Computed values

Crystal; Space group; Method; Calculated band gap [eV]
Sn₂O(CO₃); P2₁2₁2₁, #19; HSE06; 4.12